Relaxed structures from a DFT study of Cr on Si's site at the 30° Shockley partial in Si (Fd-3m)

They can include metastable forms and reference structures, such as a clean host or a free molecule. Learned potentials proposed many of the starting structures, and made any amorphous part.

The defect in the dipole's cell (CrSi575, charge -2, net moment 3.6 μB), relaxed in r2SCAN:
576
Lattice="20.5541 -18.8822 0.9265 19.5229 18.8822 -0.7957 0 0 15.3992" pbc="T T T"
Si 11.988 9.036 -0.328
Si 27.567 9.822 -0.255
Si 16.495 5.89 -0.159
Si 25.382 6.667 -0.166
Si 25.361 9.017 -0.18
Si 14.228 9.821 -0.214
Si 14.248 12.19 -0.201
Si 16.549 3.534 -0.088
Si 23.227 3.528 -0.065
Si 23.171 5.881 -0.123
Si 18.721 6.669 -0.128
Si 18.701 9.026 -0.147
Si 20.926 9.808 -0.138
Si 20.935 12.165 -0.112
Si 23.155 12.949 -0.133
Si 16.492 12.963 -0.13
Si 16.546 15.324 -0.059
Si 23.192 15.306 -0.068
Si 21.018 2.739 -0.046
Si 18.791 16.109 -0.028
Si 12.382 -0.413 0.146
Si 18.916 -0.4 0.085
Si 14.553 0.389 0.073
Si 21.12 0.385 0.067
Si 12.426 -2.78 0.273
Si 25.765 -2.748 0.254
Si 28.081 -6.669 0.396
Si 10.289 -6.036 0.443
Si 10.287 -3.727 0.442
Si 30.334 -3.454 0.415
Si 30.31 -5.84 0.488
Si 8.048 -6.728 0.561
Si 5.877 -2.773 0.673
Si 32.605 -2.707 0.656
Si 5.954 -0.392 0.849
Si 3.789 0.408 0.939
Si 39.532 -0.404 1.068
Si 37.333 0.392 1.112
Cr 32.661 -0.328 1.197
Si 4.065 2.763 1.163
Si 6.334 3.53 1.244
Si 6.379 5.895 1.319
Si 33.122 3.582 1.445
Si 33.132 5.925 1.484
Si 8.628 6.653 1.514
Si 28.704 6.711 1.624
Si 28.689 9.05 1.64
Si 10.874 9.855 1.569
Si 9.19 -0.624 1.721
Si 10.951 2.694 1.678
Si 30.917 2.83 1.712
Si 13.133 5.882 1.673
Si 26.507 5.891 1.747
Si 15.364 6.673 1.75
Si 15.351 9.035 1.722
Si 13.174 3.519 1.759
Si 26.553 3.537 1.805
Si 19.839 5.881 1.806
Si 22.057 6.663 1.801
Si 22.035 9.017 1.784
Si 17.584 9.815 1.773
Si 24.252 9.798 1.752
Si 24.253 12.148 1.774
Si 17.599 12.175 1.797
Si 19.831 12.956 1.82
Si 17.678 2.743 1.859
Si 24.352 2.741 1.86
Si 19.895 3.526 1.867
Si 19.881 15.314 1.889
Si 22.109 16.106 1.879
Si 15.6 -0.402 2.045
Si 22.275 -0.402 1.982
Si 28.844 -0.365 2
Si 11.25 0.368 2.042
Si 17.804 0.39 2.007
Si 24.482 0.387 1.95
Si 17.955 -16.12 2.098
Si 20.182 -15.323 2.08
Si 20.182 -3.538 2.117
Si 15.729 -2.756 2.135
Si 22.399 -2.755 2.122
Si 20.238 -12.966 2.155
Si 15.818 -12.166 2.209
Si 22.468 -12.181 2.17
Si 15.823 -9.816 2.236
Si 22.488 -9.822 2.2
Si 18.038 -9.03 2.198
Si 24.72 -9.042 2.245
Si 18.018 -6.677 2.186
Si 24.711 -6.679 2.224
Si 13.573 -5.909 2.25
Si 20.235 -5.893 2.175
Si 13.531 -3.556 2.199
Si 26.915 -3.525 2.215
Si 26.941 -5.889 2.296
Si 9.172 -2.884 2.332
Si 29.139 -2.697 2.281
Si 29.201 -9.846 2.396
Si 11.389 -9.069 2.356
Si 11.377 -6.73 2.377
Si 31.444 -6.642 2.447
Si 6.942 -5.957 2.504
Si 6.963 -3.618 2.547
Si 30.881 0.61 2.531
Si 33.683 -5.848 2.624
Si 33.708 -3.461 2.65
Si 7.259 0.365 2.698
Si 35.982 -2.739 2.787
Si 2.716 -0.407 2.856
Si 0.525 0.398 2.904
Si 36.176 -0.375 3.01
Si 33.99 0.466 3.118
Si 7.481 2.706 3.151
Si 34.193 2.803 3.355
Si 32.029 6.71 3.431
Si 9.751 3.436 3.534
Si 9.754 5.828 3.472
Si 11.989 9.038 3.52
Si 29.797 3.719 3.58
Si 29.786 6.027 3.567
Si 11.988 6.656 3.571
Si 14.223 9.835 3.627
Si 27.582 9.809 3.592
Si 14.237 12.21 3.635
Si 14.317 2.735 3.724
Si 27.659 2.763 3.735
Si 16.491 5.885 3.69
Si 23.181 5.88 3.723
Si 18.717 6.667 3.721
Si 25.392 6.672 3.678
Si 18.702 9.025 3.699
Si 25.368 9.022 3.667
Si 20.927 9.808 3.71
Si 20.941 12.166 3.733
Si 16.484 12.972 3.717
Si 23.165 12.95 3.713
Si 21.025 2.74 3.801
Si 16.542 3.526 3.763
Si 23.234 3.526 3.78
Si 16.529 15.335 3.782
Si 23.214 15.308 3.775
Si 18.776 16.112 3.823
Si 18.957 -0.398 3.922
Si 25.508 -0.401 3.934
Si 21.161 0.387 3.904
Si 27.678 0.394 3.877
Si 21.274 -16.117 3.996
Si 23.517 -15.323 4.022
Si 19.06 -2.752 4.032
Si 14.444 0.386 3.952
Si 16.882 -15.304 4.053
Si 16.919 -12.952 4.117
Si 23.577 -12.963 4.097
Si 19.137 -12.169 4.089
Si 19.148 -9.814 4.12
Si 21.372 -9.033 4.122
Si 21.353 -6.678 4.108
Si 16.906 -5.895 4.112
Si 23.577 -5.899 4.134
Si 16.852 -3.542 4.058
Si 23.529 -3.543 4.068
Si 12.42 -2.777 4.129
Si 25.748 -2.748 4.104
Si 12.232 -0.431 4.051
Si 25.819 -12.187 4.161
Si 25.846 -9.819 4.183
Si 14.715 -9.033 4.171
Si 14.696 -6.684 4.163
Si 28.093 -6.653 4.246
Si 12.51 -9.84 4.252
Si 28.085 -9.034 4.295
Si 10.247 -5.917 4.298
Si 30.328 -5.821 4.338
Si 10.229 -3.555 4.304
Si 30.34 -3.429 4.274
Si 8.047 -6.727 4.411
Si 5.919 -2.793 4.514
Si 32.619 -2.682 4.61
Si 6.135 -0.431 4.636
Si 3.928 0.39 4.74
Si 39.47 -0.401 4.937
Si 30.88 0.657 4.908
Si 37.267 0.399 4.981
Si 4.085 2.755 5.001
Si 32.959 -0.355 5.055
Si 6.349 3.52 5.077
Si 6.388 5.888 5.159
Si 33.127 3.645 5.292
Si 33.135 5.972 5.348
Si 30.919 2.921 5.449
Si 8.633 6.65 5.359
Si 10.873 9.851 5.418
Si 10.924 2.68 5.543
Si 13.125 5.871 5.524
Si 28.692 6.729 5.525
Si 28.685 9.063 5.517
Si 13.16 3.503 5.613
Si 26.497 5.899 5.605
Si 15.358 6.667 5.595
Si 22.06 6.662 5.646
Si 15.349 9.033 5.562
Si 22.035 9.015 5.631
Si 17.584 9.812 5.617
Si 24.252 9.795 5.601
Si 24.25 12.144 5.627
Si 17.602 12.173 5.636
Si 17.683 2.742 5.704
Si 24.342 2.745 5.718
Si 19.899 3.526 5.714
Si 26.54 3.546 5.652
Si 19.842 5.881 5.651
Si 19.835 12.955 5.663
Si 19.889 15.313 5.726
Si 22.12 16.107 5.716
Si 28.931 -0.354 5.761
Si 17.829 0.39 5.828
Si 20.179 -15.322 5.936
Si 15.633 -0.403 5.85
Si 22.238 -0.403 5.866
Si 24.43 0.391 5.851
Si 17.95 -16.118 5.957
Si 20.235 -12.963 6.006
Si 22.465 -12.176 6.022
Si 18.017 -6.673 6.041
Si 20.233 -5.892 6.028
Si 13.538 -3.559 6.047
Si 20.178 -3.538 5.97
Si 15.735 -2.756 5.976
Si 22.393 -2.755 5.975
Si 11.098 0.348 5.991
Si 15.827 -12.149 6.059
Si 15.825 -9.803 6.088
Si 22.488 -9.817 6.051
Si 18.041 -9.024 6.05
Si 24.721 -9.035 6.096
Si 24.715 -6.672 6.073
Si 13.579 -5.911 6.092
Si 26.947 -5.879 6.144
Si 26.913 -3.512 6.064
Si 29.146 -2.689 6.135
Si 29.202 -9.849 6.244
Si 11.388 -9.069 6.182
Si 11.381 -6.733 6.179
Si 31.442 -6.647 6.301
Si 9.147 -2.875 6.31
Si 6.937 -5.961 6.357
Si 6.946 -3.624 6.425
Si 33.687 -5.879 6.489
Si 33.718 -3.507 6.551
Si 2.774 -0.405 6.646
Si 7.1 0.393 6.647
Si 35.987 -2.756 6.652
Si 0.578 0.397 6.702
Si 36.155 -0.392 6.915
Si 9.149 -0.622 6.963
Si 33.949 0.424 7.05
Si 7.452 2.724 7.02
Si 34.159 2.786 7.185
Si 9.747 5.831 7.325
Si 32.024 6.731 7.294
Si 9.736 3.443 7.39
Si 29.836 3.583 7.434
Si 29.819 5.934 7.419
Si 11.984 6.653 7.42
Si 11.99 9.033 7.368
Si 27.565 9.827 7.447
Si 16.497 5.887 7.534
Si 25.38 6.671 7.533
Si 18.703 9.025 7.546
Si 25.36 9.02 7.52
Si 14.23 9.815 7.476
Si 14.254 12.183 7.486
Si 14.331 2.735 7.57
Si 27.652 2.773 7.579
Si 16.55 3.531 7.608
Si 23.224 3.53 7.635
Si 23.169 5.883 7.577
Si 18.723 6.668 7.568
Si 20.928 9.806 7.558
Si 20.937 12.163 7.582
Si 23.158 12.947 7.563
Si 16.498 12.956 7.564
Si 16.556 15.315 7.631
Si 23.195 15.304 7.626
Si 27.812 0.424 7.683
Si 21.016 2.741 7.654
Si 18.801 16.106 7.668
Si 21.29 -16.118 7.837
Si 12.384 -0.413 7.845
Si 18.912 -0.399 7.787
Si 25.61 -0.394 7.756
Si 14.556 0.388 7.772
Si 21.114 0.387 7.771
Si 16.862 -15.317 7.904
Si 23.53 -15.326 7.861
Si 23.583 -12.966 7.94
Si 19.132 -12.175 7.941
Si 16.844 -3.539 7.911
Si 23.53 -3.537 7.917
Si 19.051 -2.752 7.885
Si 16.909 -12.96 7.97
Si 25.825 -12.195 8.005
Si 19.147 -9.818 7.97
Si 25.847 -9.825 8.03
Si 14.709 -9.031 8.025
Si 21.371 -9.034 7.973
Si 14.685 -6.683 8.017
Si 21.356 -6.677 7.958
Si 16.896 -5.892 7.965
Si 23.582 -5.895 7.983
Si 12.427 -2.781 7.972
Si 25.754 -2.745 7.955
Si 12.492 -9.809 8.11
Si 28.084 -9.039 8.143
Si 28.087 -6.658 8.097
Si 10.29 -6.037 8.143
Si 10.287 -3.728 8.141
Si 30.324 -3.441 8.135
Si 30.322 -5.832 8.193
Si 8.048 -6.725 8.262
Si 5.88 -2.776 8.369
Si 32.599 -2.711 8.491
Si 5.959 -0.394 8.541
Si 3.797 0.408 8.627
Si 39.561 -0.408 8.753
Si 37.372 0.395 8.797
Si 4.067 2.763 8.861
Si 6.335 3.529 8.942
Si 32.818 -0.373 8.966
Si 6.379 5.893 9.018
Si 33.117 3.61 9.153
Si 33.132 5.948 9.193
Si 8.628 6.649 9.213
Si 28.693 6.73 9.339
Si 28.684 9.065 9.35
Si 10.875 9.842 9.267
Si 9.189 -0.625 9.419
Si 10.951 2.692 9.377
Si 30.907 2.88 9.383
Si 13.134 5.879 9.37
Si 15.367 6.663 9.443
Si 15.357 9.021 9.41
Si 13.174 3.517 9.457
Si 26.543 3.547 9.508
Si 19.838 5.882 9.505
Si 26.5 5.9 9.451
Si 22.056 6.665 9.502
Si 22.034 9.018 9.484
Si 17.588 9.807 9.468
Si 24.251 9.799 9.453
Si 24.252 12.149 9.474
Si 17.607 12.165 9.49
Si 19.837 12.951 9.515
Si 17.677 2.745 9.56
Si 24.345 2.746 9.563
Si 19.895 3.528 9.568
Si 19.891 15.308 9.584
Si 22.117 16.104 9.575
Si 15.599 -0.401 9.747
Si 22.265 -0.401 9.69
Si 28.828 -0.374 9.669
Si 11.249 0.367 9.741
Si 17.803 0.392 9.71
Si 24.467 0.392 9.663
Si 17.966 -16.118 9.797
Si 20.191 -15.322 9.778
Si 20.178 -3.538 9.818
Si 15.73 -2.754 9.835
Si 22.394 -2.754 9.823
Si 20.241 -12.965 9.854
Si 15.822 -12.159 9.913
Si 22.471 -12.181 9.869
Si 15.823 -9.811 9.938
Si 22.488 -9.821 9.9
Si 18.039 -9.028 9.899
Si 24.72 -9.041 9.945
Si 18.018 -6.676 9.886
Si 24.71 -6.679 9.923
Si 20.234 -5.892 9.875
Si 13.531 -3.553 9.9
Si 26.9 -3.526 9.917
Si 13.573 -5.906 9.952
Si 26.94 -5.889 9.997
Si 9.171 -2.884 10.032
Si 29.125 -2.705 9.997
Si 30.896 0.613 9.971
Si 29.2 -9.851 10.095
Si 11.386 -9.061 10.065
Si 11.376 -6.724 10.082
Si 31.448 -6.659 10.148
Si 6.941 -5.956 10.206
Si 6.962 -3.617 10.248
Si 33.7 -5.907 10.331
Si 33.745 -3.543 10.392
Si 7.256 0.363 10.396
Si 36.014 -2.776 10.492
Si 2.737 -0.409 10.546
Si 0.554 0.396 10.59
Si 36.299 -0.421 10.709
Si 34.131 0.374 10.793
Si 7.479 2.704 10.851
Si 34.2 2.753 11.021
Si 32.031 6.708 11.143
Si 9.75 3.432 11.234
Si 9.752 5.823 11.171
Si 11.99 9.027 11.219
Si 29.798 3.709 11.28
Si 29.789 6.019 11.266
Si 11.987 6.648 11.27
Si 14.234 9.797 11.322
Si 27.579 9.813 11.301
Si 14.26 12.157 11.331
Si 14.316 2.736 11.425
Si 27.655 2.769 11.431
Si 16.49 5.886 11.391
Si 23.178 5.883 11.426
Si 18.717 6.667 11.422
Si 25.389 6.675 11.383
Si 18.701 9.025 11.401
Si 25.365 9.025 11.37
Si 20.926 9.808 11.411
Si 20.941 12.166 11.435
Si 16.497 12.946 11.415
Si 23.165 12.95 11.415
Si 21.024 2.742 11.504
Si 16.542 3.528 11.464
Si 23.232 3.529 11.485
Si 16.554 15.304 11.488
Si 23.214 15.309 11.476
Si 18.794 16.102 11.52
Si 18.955 -0.397 11.627
Si 25.53 -0.398 11.628
Si 21.159 0.389 11.612
Si 27.706 0.402 11.572
Si 21.28 -16.118 11.695
Si 16.883 -15.323 11.749
Si 23.521 -15.323 11.72
Si 19.059 -2.751 11.734
Si 14.442 0.387 11.653
Si 16.917 -12.965 11.817
Si 23.578 -12.964 11.796
Si 19.136 -12.177 11.789
Si 19.146 -9.82 11.819
Si 21.37 -9.036 11.822
Si 21.352 -6.68 11.808
Si 16.905 -5.895 11.813
Si 23.577 -5.899 11.833
Si 16.851 -3.542 11.76
Si 23.524 -3.543 11.768
Si 12.419 -2.775 11.83
Si 25.743 -2.748 11.807
Si 12.23 -0.43 11.752
Si 25.82 -12.189 11.86
Si 25.845 -9.822 11.882
Si 14.714 -9.032 11.873
Si 14.695 -6.683 11.864
Si 28.092 -6.66 11.945
Si 12.51 -9.84 11.957
Si 28.084 -9.04 11.994
Si 10.244 -5.912 12.001
Si 30.33 -5.84 12.037
Si 10.227 -3.552 12.006
Si 30.346 -3.452 11.974
Si 8.044 -6.723 12.116
Si 5.918 -2.793 12.215
Si 32.638 -2.742 12.311
Si 6.134 -0.43 12.338
Si 3.925 0.389 12.444
Si 30.968 0.592 12.432
Si 39.527 -0.413 12.625
Si 33.036 -0.419 12.69
Si 37.347 0.387 12.677
Si 4.084 2.753 12.702
Si 6.347 3.517 12.777
Si 6.386 5.885 12.86
Si 33.146 3.584 12.987
Si 33.143 5.927 13.041
Si 30.942 2.844 13.107
Si 8.631 6.645 13.058
Si 10.871 9.842 13.117
Si 10.923 2.68 13.243
Si 13.124 5.871 13.226
Si 28.701 6.711 13.231
Si 28.689 9.051 13.219
Si 13.158 3.503 13.314
Si 26.5 5.896 13.305
Si 15.358 6.665 13.3
Si 22.057 6.664 13.348
Si 15.35 9.028 13.271
Si 22.033 9.017 13.333
Si 17.584 9.809 13.322
Si 24.249 9.797 13.304
Si 24.247 12.146 13.33
Si 17.604 12.169 13.346
Si 29.007 -0.362 13.418
Si 17.681 2.745 13.406
Si 24.347 2.743 13.419
Si 19.897 3.528 13.416
Si 26.545 3.544 13.356
Si 19.84 5.882 13.354
Si 19.836 12.954 13.367
Si 19.89 15.312 13.434
Si 22.12 16.107 13.42
Si 17.826 0.392 13.53
Si 20.182 -15.322 13.635
Si 15.631 -0.403 13.551
Si 22.255 -0.403 13.565
Si 24.454 0.389 13.552
Si 17.957 -16.126 13.657
Si 20.237 -12.965 13.706
Si 22.466 -12.177 13.722
Si 22.488 -9.818 13.75
Si 18.039 -9.03 13.75
Si 18.016 -6.677 13.74
Si 20.233 -5.893 13.728
Si 13.537 -3.559 13.748
Si 20.178 -3.539 13.671
Si 15.734 -2.756 13.677
Si 22.394 -2.756 13.677
Si 11.095 0.349 13.692
Si 15.825 -12.163 13.758
Si 15.824 -9.814 13.787
Si 24.721 -9.036 13.796
Si 24.715 -6.673 13.772
Si 13.578 -5.911 13.793
Si 26.948 -5.882 13.842
Si 26.916 -3.514 13.758
Si 29.152 -2.701 13.827
Si 29.2 -9.856 13.944
Si 11.388 -9.07 13.884
Si 11.38 -6.733 13.879
Si 31.442 -6.661 14.002
Si 9.145 -2.872 14.011
Si 6.934 -5.958 14.061
Si 6.944 -3.621 14.128
Si 33.703 -5.937 14.166
Si 33.744 -3.592 14.225
Si 35.999 -2.78 14.337
Si 2.773 -0.405 14.356
Si 0.576 0.394 14.419
Si 7.095 0.393 14.352
Si 36.22 -0.418 14.568
Si 9.146 -0.62 14.666
Si 34.028 0.313 14.696
Si 7.451 2.724 14.722
Si 34.167 2.702 14.883
Si 9.746 5.832 15.026
Si 32.032 6.709 14.983
Si 9.735 3.444 15.091
Si 29.867 3.515 15.128
Si 29.838 5.884 15.109
Si 11.983 6.655 15.122
Si 14.329 2.736 15.271
Si 27.667 2.76 15.274
Si 25.658 -0.396 15.449
Si 27.879 0.418 15.371
Si 21.286 -16.119 15.54
Si 16.849 -15.333 15.601
Si 23.527 -15.328 15.562
Si 23.58 -12.969 15.641
Si 19.129 -12.181 15.64
Si 16.844 -3.541 15.61
Si 23.537 -3.536 15.616
Si 19.051 -2.753 15.584
Si 16.907 -12.974 15.668
Si 25.822 -12.199 15.705
Si 19.147 -9.823 15.669
Si 25.843 -9.83 15.73
Si 14.708 -9.038 15.722
Si 21.371 -9.035 15.673
Si 14.685 -6.688 15.715
Si 21.358 -6.677 15.657
Si 16.896 -5.895 15.664
Si 23.584 -5.894 15.682
Si 12.494 -9.826 15.802
Si 28.079 -9.045 15.841
